[r²SCAN with a full core hole] a-Ga-Zn-O (cation ratio Ga:Zn = 2:1), O atom (neighbours Ga at 1.81 Å (which has 4 O), Ga at 1.84 Å (5 O), Zn at 2.06 Å (4 O); 3.53 Å from the defect) at an O vacancy (charge 0; the missing O was bonded to 2 Ga and 1 Zn; nearest metals Ga at 1.4 Å, Ga at 1.6 Å, Zn at 2.4 Å, Ga at 3.1 Å and Ga at 3.3 Å) (remark: such values missed their lab check; a learned potential made the glass): defect-induced shift of the same atom's O K-edge onset = -0.42 eV, O K-edge XANES centroid shift (same atom, with defect minus without) = 0.33 eV
[RPBE ΔSCF on r²SCAN+rVV10 geometries] pristine Co(0001), C atom (in CH3N; bonded to 3 H and N) of the adsorbed product of the step NMe2* → NMe* + CH3* (earlier: NMe2 is adsorbed alone), θ = 1.19 nm⁻² (remark: not checked against measurements; the product may have lower forms): core-level C 1s binding-energy shift (relative to C bonded to 3 H and N in gaseous HNMe2, after adding the adsorbate-free surface's work function) = -1.42 eV
[HSE06 on r²SCAN+rVV10 geometries] antipolar Pbca ZrO2 (100) slab in vacuum (6 cation layers), indices based on a 10.1 × 5.3 × 5.1 Å unit cell, -1.5% in-plane biaxial strain, no adsorbates (remark: not checked against measurements; it may have no barrier to the lower form; only metastable): specific surface energy (mean of both faces, relative to the equally strained crystal) = 1.83 J/m^2, formation energy from unstrained monoclinic (P21/c) bulk = 566.1 meV per cation, absolute difference in E_vac between the top and bottom surfaces = 0.00 eV
[PBEsol on HSE06 geometries] bixbyite In2O3 in Ia-3, no. 206, Hf dopant on an In site paired with a Mg dopant on an In site, charge +1, spin 1/2, on the In site with 6 O at a mean 2.18 Å and the In site with 6 O at a mean 2.19 Å, about C1 symmetry, nucleus: Hf with 6 O at 2.04 to 2.18 Å, part of the defect, 4.98 Å from the atom with the most spin: ∫(ρ↑ − ρ↓) dV over the atom's Voronoi cell = 0.000 electrons
[DD-r²SCAN + one-dimensional multiphonon theory with HSE06 coupling] C-type Y2O3, Zn dopant on an Y site, 6-coordinate Y site, mean Y–O bond length 2.28 Å, spin-only moments 1 μB (charge -2) and 0 μB (charge -3) (remark: it has rearranged away from the named sites; one charge is never the lowest (negative U); such values missed their lab check badly, and real capture can be far faster): direct multiphonon electron capture cross-section at 300 K, charge state -2 = 1.7e-18 cm²
[DFT-r2SCAN] N diffusion along the coincidence interface of Mo(110) with bcc Ta(110), 9:8 interface supercell, azimuthal rotation 19.5°, misfit strain of 1.1% and 1.1% taken up by Ta (remark: this method missed its lab check; an idealized interface; metastable, as the host can rebuild around the defect; the defect probably lies lower away from the interface; an atom of the conductor has entered the other material): activation energy for diffusion along [-111] (including any defect formation energy) = 1.47 eV, activation energy for diffusion along [1-12] (including any defect formation energy) = 1.51 eV, change in diffusion activation energy from bulk to boundary (direction of lowest activation energy) = 0.68 eV, Qgb,min − Q_bulk + E_seg = -1.53 eV
[LAK on r²SCAN geometries] a-In-Ga-O (cation ratio In:Ga = 2:1), O atom (bonded to 2 In and 1 Ga; 3.06 Å from the defect) at interstitial H (charge +1; as a hydroxyl; nearest metals Ga at 2.5 Å, In at 2.7 Å, In at 2.8 Å, Ga at 3.1 Å and In at 3.1 Å) (remark: such values missed their lab check; a learned potential made the glass; includes a lasting rearrangement of the glass): ¹⁷O C_Q = 4.28 MHz
[r²SCAN on r²SCAN+rVV10 geometries] (2×2)-O/Ru(0001) (0.25 ML, hcp hollow), surface O atom (bonded to 2 Ru, and to C of the adsorbate; 0.4 Å above the adsorbate-free surface's top heavy atom) beside intact adsorbed CpH, θ = 0.99 nm⁻² (remark: a bond of the surface opens): Bader effective charge of oxygen in the ground state = -1.05 e, final-state Bader charge of O, including the core-hole charge = -0.71 e
[DFT-PBEsol] a-InGaZnO4 surface at a coverage of 6.9 OH/nm², band of the Ga-O stretch of O bonded to Ga and W (one mode per cell) at the reacting site before the step O-WF5* + H2O → O-WF4(OH)* + HF (earlier: WF6 binds at O-H and loses F as HF), cell covering 1.2 square nanometres (remark: not checked against measurements; one small patch, and a learned potential made the glass; less sure, as it couples to atoms that were held): absolute IR intensity A per cell (E-field perpendicular to the surface) = 18 km/mol
[r²SCAN on HSE06 geometries] HfZrO4 in Pc, no. 7, La dopant on a Zr site paired with a Ti dopant on a Hf site, polar orthorhombic phase, Hf and Zr in alternate (001) planes, charge -2, spin 1/2, about C1 symmetry, nucleus: O with 1 Ti at 2.10 Å, 2 Zr at 2.13 to 2.26 Å and 1 Hf at 2.21 Å, 2.1 Å from the atom with the most spin: eQV_zz/h at the ¹⁷O nucleus = -1.27 MHz, ∫(ρ↑ − ρ↓) dV over the atom's Voronoi cell = 0.014 electrons
[DFT-r2SCAN] P21/c monoclinic phase of HfO2 with Sc dopants on 3.12% of cation sites and V co-dopants on 3.12%, fully relaxed, single Hf30ScVO64 SQS (remark: not checked against measurements): energy referenced to the polar Pca21 structure = -57.7 meV per formula unit
[ωB97M-V/SMD//B3LYP-D4 with 12 explicit outer waters] the aqueous equilibrium [Ni(C2H3N3)2(H2O)4]²⁺ ⇌ [Ni(C2H2N3)(C2H3N3)(H2O)4]⁺ + H⁺, ligand, in any protonation state: 1,2,4-triazole (remark: this method missed its lab check; the method's mean absolute error on like measurements is 1.6 log units): acid dissociation constant (pKa) at 25 °C = 8.6, standard Gibbs free energy change for the reaction at 25 °C = 48.8 kJ/mol
[r²SCAN+rVV10] amorphous La2Si2O7, one He atom, at one cell's bottleneck, in a ring of 3 La, 1 Si and 4 O atoms, centred 1.54 Å from the nearest atom of the undisturbed glass, closest contact He to O 2.30 Å (remark: a learned potential made the glass; bonds of the glass change): hop length = 4.9 Å, largest net host-atom displacement for the hop across the barrier = 0.6 Å, hopping barrier for that one jump from its shallower minimum, using coarser settings = 0.43 eV, ETS − E(deeper site) for that single hop at coarser settings = 0.95 eV
[r²SCAN+rVV10] a parallel bilayer of H-WTe2 on PtS2 with its upper layer shifted 5/6 of the cell's long diagonal from AbC CaC stacking, sites lettered from the bottom, anions in capitals, strained to a common lattice, AbC AbA is at 1/3 (remark: not checked against measurements): energy relative to AbC AbA stacking = 42.41 meV per unit cell, vertical distance between the nearest atomic planes of adjacent layers = 3.656 Å, out-of-plane potential difference (top minus bottom, in vacuum) = 196.7 mV
[ωB97M-V//ωB97X-D3(BJ)] gas-phase protolysis Sc(Me-amd)Cp2 + HCOOH → Sc(HCOO)Cp2 + HMe-amd, HMe-amd: N,N'-dimethylacetamidine, Me-amd: N,N'-dimethylacetamidinate (remark: this method missed its lab check on transition metals' reaction enthalpies): enthalpy of reaction at 298 K = -48.8 kJ/mol, Gibbs free energy of reaction at 100 °C and 1 bar = -49.8 kJ/mol, Gibbs free energy of reaction at 200 °C and 1 bar = -51.3 kJ/mol, Gibbs free energy of reaction at 300 °C and 1 bar = -53.1 kJ/mol, Gibbs free energy of reaction at 400 °C and 1 bar = -55.0 kJ/mol
[G0W0 from r²SCAN + r²SCAN relaxation energies] GaAl7N8 in Cm, Bi on Al's site, an ordered alloy, on the 4b site with 4 N neighbours at a mean 1.89 Å (remark: spin-orbit coupling matters here, and is left out; a charge may not be stable; the host's gap may be too narrow; not converged with the cell's size; not checked against measurements): double acceptor level (-/2-) above Ev = 5.31 eV
[DFT-HSE06] wurtzite GaN in P63mc, no. 186, Sn dopant on a Ga site paired with interstitial N, charge-state-specific ground-state geometry (remark: the pair may not be bound; not checked against measurements): E_f(strained) − E_f(unstrained) for q = +1 at EF = E_VBM, hydrostatic ΔV/V0 = -1.5% = 352 meV, E_f(strained) − E_f(unstrained) for q = +1 at EF = E_VBM, hydrostatic ΔV/V0 = +1.5% = -340 meV, strain-induced shift in formation energy under -2% in-plane biaxial strain on (001), q = +1, EF = E_VBM = 892 meV, strain-induced shift in formation energy under +2% in-plane biaxial strain on (001), q = +1, EF = E_VBM = -715 meV, formation enthalpy change of the defect in charge state +1 with uniaxial loading along [100] to -1% strain, preferred orientation, Fermi energy at the valence-band edge = 114 meV, formation enthalpy change of the defect in charge state +1 with uniaxial loading along [100] to +1% strain, preferred orientation, Fermi energy at the valence-band edge = -180 meV
[HSE06 ΔSCF] HfO2/SiO2 on Si0.75Ge0.25(001) strained to Si, O atom (bonded to 2 Si at 1.64 to 1.65 Å with an angle of 137°; 2.6 Å from the defect's centre; 0.2 Å into the Si0.75Ge0.25 from the Si0.75Ge0.25/SiO2 interface at the channel's lower face) at interstitial H (charge +1; 1.4 Å into the amorphous SiO2 from the Si0.75Ge0.25/SiO2 interface at the channel's lower face) in a stack (remark: atoms' shifts narrowly missed their lab check; one small model of the interface; the alloy is an ordered stand-in; not converged with the cell's size): XPS binding-energy shift of O 1s from the same atom's defect-free value = 0.30 eV
[r²SCAN+rVV10] hydroxylated α-Al2O3(1-102), with 4.1 terminal OH and 4.1 bridging OH per nm², after adsorbing 3.3 HF per nm², simulation cell with a 1.22 nm² cross-section parallel to the surface (remark: the starting surface has a lower form): mean Bader charge per added fluorine atom bonded to 1 Al = -0.88 e, r(F-Al), average bond length for added F atoms bonded to 1 Al = 1.775 Å
[LAK on r²SCAN geometries] amorphous In-Ga oxide (In:Ga = 3:1), O atom (neighbours In at 2.11 Å (which has 5 O), In at 2.23 Å (5 O), In at 2.25 Å (6 O), In at 2.30 Å (6 O); 3.38 Å from the defect) at an O vacancy holding one H (charge +1; as H on metal; the missing O was bonded to 4 In; nearest metals In at 2.2 Å, In at 2.3 Å, In at 2.3 Å, In at 2.4 Å and In at 3.6 Å) (remark: such values missed their lab check; a learned potential made the glass): ¹⁷O C_Q = -2.05 MHz, EFG tensor asymmetry = 0.61
[r²SCAN+rVV10//rev-vdW-DF2] MoCl5 adsorbed on Cl-precovered Mo(321) with 7.2 Cl atoms per nm², 1.11 nm² of surface per periodic cell (remark: the same calculation in rev-vdW-DF2 missed its lab check on clean surfaces; the layer rearranges into a higher form than its reference, and a lower one may exist; an adsorbed state may be short-lived; it may split as it lands): adsorption energy penalty vs. the clean surface (positive = weaker binding) = 4.41 eV
[LAK on r²SCAN geometries] amorphous oxide with a metal composition of In:Ga:Zn = 1:4:1, O atom (bonded to 1 In and 2 Ga; 2.61 Å from the defect) at an O vacancy holding one H (charge -1; as H on metal; the missing O was bonded to 3 Ga; nearest metals Ga at 1.6 Å, Ga at 1.7 Å, Ga at 2.1 Å, Ga at 3.4 Å and Ga at 3.5 Å) (remark: such values missed their lab check; a learned potential made the glass; metals trap two of the electrons, and in HSE06 such forms are almost never as stable as charge +1): ¹⁷O C_Q = 4.70 MHz
[optB88-vdW//rev-vdW-DF2] AlH(CH3)2* → AlH(CH3)* + CH3* step on a mixed Al/Ni-terminated NiAl(110) slab carrying 2.4 co-adsorbed acac per nm², 1.64 nm² cell, acac: acetylacetonate (remark: the same calculation in rev-vdW-DF2 missed its lab check on clean surfaces' barriers; an adsorbed state may be short-lived): activation barrier relative to the adsorbed reactant = 0.43 eV
[DFT-HSE06] missing O atom with N added, near the boundary of amorphous HfO2 on amorphous In2O3, in the amorphous HfO2, 2.0 Å away from interface 1 (remark: one site in one model): integrated spin density in charge state 0 = 1 μ_B, distance from the N atom to its nearest bonded neighbor, Hf, in the 0 charge state = 2.158 Å, IAO charge of the N atom, charge state 0 = -0.70 e, largest Hirshfeld-projected spin on any one atom, an N atom, charge state 0 = 0.73 μ_B
[r²SCAN on HSE06 geometries] beta-Ga2O3 in C2/m, Cl on O's site next to Fe on Ga's site, charge +1, spin 5/2, on the O site with 3 Ga at a mean 1.91 Å and the Ga site with 6 O at a mean 2.00 Å, about C1 symmetry, nucleus: Ga with 4 O at 1.83 to 1.86 Å, 3.38 Å from the atom with the most spin: ⁶⁹Ga quadrupolar coupling constant CQ = -14.7 MHz, ∫(ρ↑ − ρ↓) dV over the atom's Voronoi cell = 0.008 electrons
[DFT-PBEsol] MoSi2 in P6222, C40 structure, in shear on (0001) along [-12-10], other stresses relaxed (remark: treated as a metal, though r2SCAN gives it a small gap): shear force per unit deformed area at 1.4% shear strain = 2.09 GPa, shear force per unit deformed area at 3.5% shear strain = 5.20 GPa, shear force per unit deformed area at 7% shear strain = 10.3 GPa, shear force per unit deformed area at 10.5% shear strain = 15.1 GPa, shear force per unit deformed area at 14% shear strain = 19.4 GPa, shear force per unit deformed area at 17.5% shear strain = 23.1 GPa
[r²SCAN+rVV10] InAs(110) (clean surface), etch step CH3Cl(g) → CH3 (on 1 As) + Cl (on 1 In) (CH3Cl breaking its C-Cl bond), computational cell spanning 1.57 nm² in the surface plane (remark: not checked against measurements): activation energy from the adsorbed state = 0.54 eV, transition-state energy relative to the separated reactants = 0.00 eV, reverse barrier height = 1.47 eV
[r²SCAN-D4//ωB97X-D3(BJ)] the gas-phase dissociative ionization e⁻ + P(OH)(OiPr)2 → P(OH)(OiPr) + OiPr⁺ (rearranged) + 2 e⁻ (remark: not checked against measurements): thermochemical threshold at 0 K = 9.46 eV
[ωB97M-V/C-PCM//B3LYP-D4 with no outer waters and a literature proton hydration energy] aqueous redox couple [Fe(C3H4N2)(H2O)5]³⁺/[Fe(C3H4N2)(H2O)5]²⁺, written as [Fe(C3H4N2)(H2O)5]³⁺ + e⁻ ⇌ [Fe(C3H4N2)(H2O)5]²⁺, ligand, in any protonation state: pyrazole (remark: the same calculation in ωB97M-V/SMD missed its lab check): E° vs SHE = 2.34 V
[r²SCAN+rVV10] polar orthorhombic (Pca21) Hf0.5Zr0.5O2, (101) film at -3% biaxial strain, one quasi-random Hf16Zr16O64 cell, uniform polarization reversal with the polar and spacer layers swapping roles: cell volume per cation at the saddle point = 33.59 Å³, computed VBM–CBM gap (at the transition state) = 4.74 eV
[ωB97X-D3(BJ)] gaseous Ga(OH)3: electric dipole moment = 0.01 D
[PBEsol ΔSCF on r²SCAN geometries] romarchite (SnO), N dopant on an O site paired with an O vacancy, charge -1, atom: N with 4 Sn at 2.15 to 2.20 Å and 3 O at 2.77 to 2.78 Å, part of the defect (remark: such values missed their lab check): N 1s core-level shift with respect to N_O in the -1 charge state = 0.12 eV